Computed values

Mg at the (11-22)[1-100] symmetric tilt boundary in hexagonal close-packed Ru, number of solute atoms per unit GB area = 1.06 nm⁻²
functional: RPBE
remark: the same calculation in r2SCAN missed its lab check
lowest segregation energy E_seg,min with respect to the most stable solute site in bulk Ru (negative if bound): -0.46 eV